{"compound": "clean (0001) surface of ruthenium", "system": "reaction Hf(NMe2)4 → Hf(NMe2)3* + NMe2* (Hf(NMe2)4 = tetrakis(dimethylamido)hafnium) at a full inhibitor layer of pivalic acid (bound by tBuCOOH → C5H9O2* + ½ H2; 3.8 per nm²), A = 1.57 nm² per cell", "method": "optB88-vdW//r²SCAN+rVV10", "remark": "not checked against measurements; from a constrained structure, not a true saddle", "apparent barrier (transition state vs. separated reactants) [eV]": 4.44, "transition-state energy relative to the adsorbed state [eV]": 5.31, "ΔE_TS = E_TS(with inhibitor) − E_TS(without inhibitor), best site on each surface [eV]": 7.00}
{"compound": "single-layer Ga₂S₃ with an α-In₂Se₃-type structure", "system": "relaxed from a polar start, fourfold metal below and sixfold above", "method": "DFT-r2SCAN", "remark": "not checked against measurements", "valence band maximum with respect to the top-surface vacuum level [eV]": -7.156, "conduction band minimum relative to the top vacuum level [eV]": -4.951}
{"compound": "two-atom system of uncharged He and Y in free space", "system": "different orbitals for different spins, lowest state found", "method": "scalar-relativistic LDA", "remark": "unlike r2SCAN's", "number of unpaired electrons (n_α − n_β) at r = 0.1 Å": 3, "number of unpaired electrons (n_α − n_β) at r = 0.125 Å": 3, "number of unpaired electrons (n_α − n_β) at r = 0.2 Å": 3, "number of unpaired electrons (n_α − n_β) at r = 0.25 Å": 3, "number of unpaired electrons (n_α − n_β) at r = 0.7 Å": 1, "number of unpaired electrons (n_α − n_β) at r = 0.8 Å": 1}
{"compound": "gas-phase dissociative electron attachment e⁻ + 2-C5F8 → C2F5⁻ + CF3CC", "system": "parent molecule: octafluoro-2-pentyne", "method": "ωB97M-V//ωB97X-D3(BJ)", "remark": "not checked against measurements", "E_th (thermochemical, 0 K) [eV]": 3.43}
{"compound": "CN* dissociation to C* and N* on the Al/Sc termination of Al₃Sc(111)", "method": "r²SCAN+rVV10//rev-vdW-DF2", "remark": "not checked against measurements; the surface itself rearranges; an adsorbed atom has sunk below the surface", "energy change of the surface reaction, each species adsorbed on its own [eV]": -0.83}
{"compound": "Si(100)-(2×1):H,OH (one of each per dimer, OH at the same end of every dimer in a row)", "system": "band of the rock of CH3 bonded to C (mixed with the N-C stretch of CH2 bonded to C and N; the 2nd highest in wavenumber of 3 such; 3 modes per cell) at the reacting site after the step O-H* + Hf(NEtMe)4 → O-Hf(NEtMe)3* + HNEtMe, in-plane cell area of 1.2 nm²", "method": "r²SCAN+rVV10", "remark": "not checked against measurements; this method's intensities are noisy on Si and Ge, and weak ones by twofold or more; the product may have lower forms", "integrated IR absorption intensity per cell, polarised along the surface normal [km/mol]": 29}
{"compound": "one Ti atom filling a single Ni vacancy 0.7 Å beneath the Si-terminated (111) facet of NiSi₂", "method": "BEEF-vdW on rescaled rev-vdW-DF2 geometries", "remark": "the same calculation in rev-vdW-DF2 missed its lab check on pure metals", "Ti_Ni defect formation energy (μ_Ti from solid Ti, μ_Ni from ferromagnetic bulk Ni) [eV]": 0.99}
{"compound": "wurtzite AlN alloyed with Zn and Ge at 12.5% and 12.5% of the cation sites, respectively", "system": "relaxed lattice parameters and positions (zero stress), one Al₃₆Zn₆Ge₆N₄₈ SQS, no configurational averaging", "method": "DFT-HSE06", "stiffened longitudinal acoustic velocity along c [km/s]": 9.87}
{"compound": "β-Si₃N₄", "system": "vacancy on the silicon sublattice (V_Si), total magnetic moment 1 μB for q = -3 and 0 μB for q = -4", "method": "DFT-r2SCAN", "remark": "an unsure charge correction; this method missed its lab check", "charge-state transition level (-3/-4) referenced to the VBM [eV]": 2.82, "charge-state transition level (-3/-4) under the CBM [eV]": 2.17}
{"compound": "amorphous In-Ga mixed oxide with a molar In-to-Ga ratio of 3:1", "system": "O atom (bonded to 2 In and 1 Ga; 2.76 Å from the defect) at interstitial H (charge -1; as H on metal; nearest metals In at 1.9 Å, In at 2.0 Å, In at 3.2 Å, In at 3.4 Å and In at 3.5 Å)", "method": "HSE06 on r²SCAN geometries", "remark": "such values missed their lab check; a learned potential made the glass; usually not the lowest form at this charge", "¹⁷O NMR quadrupolar coupling parameter C_Q [MHz]": 6.34}
{"compound": "Si adatom on the mixed Ru/Si-terminated RuSi(211) surface (CsCl structure)", "system": "ideal, unreconstructed surface", "method": "RPBE + transition-state theory with r²SCAN vibrations", "remark": "the same calculation in r2SCAN missed its lab check on pure metals' adatoms; this ideal face wouldn't be stable in equilibrium", "log10 of the defect diffusivity perpendicular to [011̄] in cm²/s at 300 °C": -10.6}
{"compound": "bare Cu(111)", "system": "surface Cu atom (bonded to 9 Cu, and to 2 C of the adsorbate; 0.1 Å above the adsorbate-free surface's top heavy atom) beside reacted MgCp2 (split into C5H5Mg (on Cu) and C5H5 (on Cu)), coverage 1.14 per nm²", "method": "RPBE ΔSCF on r²SCAN+rVV10 geometries", "remark": "its lab check passed, but had no case like this; other products may be lower", "Cu 2p3/2 core-level binding energy relative to E_F (calibrated against one experimental peak) [eV]": 932.75, "XPS chemical shift of Cu 2p3/2 from the substrate component [eV]": -0.06}